Crystal	Space group	Method	Result
TlRu2(P2O7)2	P-1, no. 2	r2SCAN	mean Bader charge (Tl) 0.87 e; mean Bader charge (Ru) 1.89 e; mean Bader charge (P) 3.88 e; mean Bader charge (O) -1.44 e
CaPdSi2	Cmcm, no. 63	r2SCAN	volume 18.5 Å³/atom
Dy2Mn12P7	P-6, no. 174	r2SCAN	bulk modulus 89 GPa
Na2Si2O5	P21/c, no. 14	r2SCAN	elastic constant (C46) -7.3 GPa